First-principles data

Q: What does GGA-PBEsol give for Sc3NiPtCu3 (P-62c, #190)?
A: The mean atomic volume is 16.0 A^3/atom.

Q: What does HSE give for the Co_Al defect in Y3AlO6 (Cmc21, #36) (1 in 4)?
A: The a is 8.814 Å, the unit-cell edge length b is 11.05 Å, the c-axis length is 5.354 Å, the average distance from the impurity site to the 4 nearest atoms is 1.859 Å and the relative change in mean atomic volume is 0.444 %.

Task: estimate the rVV10 result for a nanosheet of BiSb3S3Te3 (Pm, #6) (1 layer).
Answer: heat of formation -0.17 eV per atom

Task: estimate the DFT-LDA result for the (110) surface of Ti5Ru4Ga (P4/mmm) (6.5 Å film) (remark: doubtful: it includes the strain energy of another functional's geometry).
Answer: E_surf 2.75 J/m2

Task: estimate the r²SCAN result for the K_La defect (next to 3 As and 3 Se) in La8As4PSe3 (R-3m, #166) (1 in 16).
Answer: a 8.732 Å, c-axis length 21.34 Å, average distance from the impurity site to the 6 nearest atoms 3.192 Å and relative change in mean atomic volume 1.106 %

Task: estimate the r²SCAN+rVV10 result for the Ti_Pb defect in tetragonal lead(II) oxide (1 in 16).
Answer: substitution energy -2.32 eV

Q: What does r²SCAN give for Zn5In2Te6Se2 (Cm, #8)?
A: The calculated energy gap is 0.97 eV.

Q: What does r²SCAN give for Zr2NbCN2 (I4/mmm, #139)?
A: The density of electronic states g(E) within roughly 0.2 eV on either side of the Fermi level is 0.295 states/eV per atom.

Task: estimate the vdW-DF3-opt1 result for Ca4IrCu (C2/c, #15) (remark: doubtful: it includes the strain energy of another functional's geometry).
Answer: heat of formation -0.26 eV per atom

Task: estimate the DFT-LDA result for the neutral V_Al defect (site 1 of 2) in Ga2AlAs3 (R3, #146) (48-atom cell, from the pure elements) (remark: doubtful: it includes the strain energy of another functional's geometry).
Answer: formation energy 3.89 eV

Q: What does r²SCAN+D3(BJ)-ATM give for the (10-10) facet of ScZrIn (P63/mmc, #194) (4.3 Å film)?
A: The electron work function is 3.47 eV.

Task: estimate the DFT-LDA result for I substituting for S (next to 1 Mo and 2 Nb) in NbMo2ReS8 (Pmm2) (1 in 16) (remark: doubtful: it includes the strain energy of another functional's geometry).
Answer: substitution energy 0.72 eV

Task: estimate the HSE result for the (11-20) facet of Ca4Ag2ZnGa (R-3m, #166) (7.7 Å film) (remark: doubtful: it includes the strain energy of another functional's geometry).
Answer: E_surf 0.69 J/m2

Q: What does GGA-PBEsol give for the neutral Te_Sc defect (site 2 of 2) in Sc3Te4 (Cmmm, #65) (28-atom cell)?
A: The density of electronic states g(E) within roughly 0.4 eV on either side of the Fermi level is 0.242 states/eV per atom.

Task: estimate the GGA-PBEsol result for Sc12TiIn3 (P4/mmm, #123).
Answer: density of electronic states g(E) within roughly 0.4 eV on either side of the Fermi level 1.399 states/eV per atom

Q: What does r²SCAN give for Si3C2Ge (P1, #1)?
A: The a is 3.277 Å, the unit-cell edge length b is 5.895 Å and the c-axis length is 8.845 Å.